Q: What does r²SCAN+D3(BJ) give for C16H4Cl4N4 in P-1, No. 2 (at 0.5 GPa) (remark: doubtful)?
A: The harmonic mean of the directional hole effective masses is 1.290 mₑ.

Task: estimate the DFT (PBEsol) result for Ge2N2O in Cmc21, No. 36 (+2% uniaxial strain along [010], other dimensions held).
Answer: strain energy 2.443 meV/atom and applied uniaxial stress (σ > 0 for tension) 3.357 GPa

Task: estimate the BEEF-vdW result for TiPtS2Se2 in P-3m1, No. 164.
Answer: mean atomic volume 23 Å³/atom

Q: What does DFT-LDA give for MnFe2Si in Fm-3m?
A: The N(E) within ~0.2 eV of E_F is 1.009 states/eV per atom, the average electron speed at the Fermi level is 1.377 10⁵ m/s, the spin polarization ratio near the Fermi energy is 95.51 %, the largest local spin magnetic moment μ_spin is 2.319 μ_B, the magnetocrystalline anisotropy K per atom (K > 0 for an easy axis) is 0.000 meV/atom and the volumetric magnetocrystalline anisotropy K_mc (positive for easy axis, negative for easy plane) is 0.000 MJ/m³.

Q: What does optB88-vdW give for ordered CuI0.75Cl0.25 in P-43m, No. 215 (-1% biaxial strain in the (001) plane)?
A: The effective mass of electrons is 0.17 mₑ.

Task: estimate the PET-OMat-S (machine-learned potential) result for Sr2Si3 in Cmcm (-2.4% biaxial strain in the (001) plane).
Answer: strain energy 5.148 meV/atom and mean in-plane normal stress in the tension-positive convention -1.425 GPa

Task: estimate the MACE-MPA-0 (machine-learned potential) result for Sr4WSnO8 in P4/mmm (+4.5% uniaxial strain along [100]).
Answer: mean atomic volume 15 Å³/atom

Task: estimate the r2SCAN meta-GGA result for PbCd4Se5 in Imm2, No. 44.
Answer: mean atomic volume 31 Å³/atom

Task: estimate the OFR2 result for Zr2Ta3Cr in R-3m, No. 166.
Answer: N(E) within ~0.2 eV of E_F 1.495 states/eV per atom

Task: estimate the r2SCAN meta-GGA result for YUO4 in P4/mmm, No. 123 (+2.4% biaxial strain in the (001) plane, other dimensions held) (remark: doubtful).
Answer: theoretical bandgap energy 0.0 eV

Task: estimate the DFT-LDA result for α-PbO2 in Pbcn, No. 60 (-0.8% uniaxial strain along [100]) (remark: doubtful: it relaxed to a cell whose proportions differ from the given one's by over 8%).
Answer: theoretical bandgap energy 0.0 eV
As measured, unstrained PbO2 (β, P42/mnm) has an optical gap of 1.7 eV.

Task: estimate the PBEsol+SOC result for Fe7Co in R-3m, No. 166.
Answer: total magnetic moment per atom 2.2 μB/atom

Q: What does r2SCAN meta-GGA give for Ca4Pd3PtZn2 in C2, No. 5?
A: The mean distance between the platinum site and the 10 closest atoms is 2.909 angstrom.

Task: estimate the MACE-MPA-0 (machine-learned potential) result for Rb2KAu3Sb2 in R-3m.
Answer: Hill shear modulus 4.34 GPa, VRH-averaged elastic modulus E 12.21 GPa, C11 30.38 GPa, C12 13.91 GPa, C13 15.35 GPa and C33 48.73 GPa

Task: estimate the DFT (PBEsol) result for TiPtAu in I4mm, No. 107.
Answer: mean atomic volume 16 Å³/atom

Q: What does r²SCAN+rVV10 give for WMo3S2Te6 in Imm2, No. 44 (+1% biaxial strain in the (010) plane)?
A: The mean atomic volume is 24 Å³/atom.

Q: What does PET-OMAD-S (machine-learned potential) give for BeZn6Te7 in R3, No. 146?
A: The K_0 is 50 GPa.

Task: estimate the M11 result for Ba2Ge2AsP3 in C2 (+1.6% uniaxial strain along [001], other dimensions held).
Answer: theoretical bandgap energy 4.6 eV

Q: What does r2SCAN meta-GGA give for KNaBeGeCl6 in R3 (remark: doubtful)?
A: The harmonic mean of the directional hole effective masses is 4.474 mₑ.

Q: What does r2SCAN meta-GGA give for CuAu-ordered CuInS2 (-1% uniaxial strain along [110])?
A: The median ħω of optical transitions is 4.566 eV, the strain energy is 0.315 meV/atom and the applied uniaxial stress (σ > 0 for tension) is -0.442 GPa.

Task: estimate the HSE06@PBE result for In2Ga2P3As in Pm, No. 6 (-0.75% biaxial strain in the (001) plane).
Answer: theoretical bandgap energy 1.0 eV

Task: estimate the SCAN+rVV10 result for CsYbS2 in P63/mmc, No. 194.
Answer: mean atomic volume 27 Å³/atom

Q: What does PET-MAD-S 1.6 (machine-learned potential) give for ordered HgSe0.75Te0.25 in R3m, No. 160 (remark: without LO-TO splitting)?
A: The highest optical phonon frequency at Γ is 173 1/cm.

Q: What does DFT (PBEsol) give for B20 CrGe (-1.5% uniaxial strain along [111])?
A: The total magnetic moment per atom is 0.4 μB/atom.

Q: What does BEEF-vdW give for HfZrNi2Au in Cmmm, No. 65 (+2% biaxial strain in the (001) plane, other dimensions held)?
A: The theoretical bandgap energy is 0.0 eV.

Q: What does r²SCAN+SOC give for Rh7Zn in Fm-3m, No. 225?
A: The formation energy is -0.1 eV/atom.

Q: What does DFT (PBEsol) give for Ta3WS6 in R3, No. 146 (+2.4% uniaxial strain along [11-20])?
A: The N(E) within ~0.2 eV of E_F is 0.522 states/eV per atom, the strain energy is 2.309 meV/atom and the applied uniaxial stress (σ > 0 for tension) is 1.687 GPa.

Q: What does DFT (PBEsol) give for ZrCo5 in F-43m, No. 216?
A: The mean atomic volume is 12 Å³/atom.

Task: estimate the DFT (PBEsol) result for Zr6GeSb2 in P-62m, No. 189 (P-62m order with 42% unlike pairs).
Answer: formation energy -0.7 eV/atom

Task: estimate the TM result for In5Sn3 in P4/mmm.
Answer: theoretical bandgap energy 0.0 eV

Q: What does r2SCAN meta-GGA give for La2Y3LuO9 in P3m1, No. 156 (+1.6% biaxial strain in the (10-10) plane, other dimensions held)?
A: The strain energy is 5.918 meV/atom and the mean in-plane normal stress in the tension-positive convention is 4.386 GPa.

Task: estimate the HSE06+D3 result for HfSn2S2Se4 in Cm, No. 8 (+2.4% uniaxial strain along [010]).
Answer: theoretical bandgap energy 1.3 eV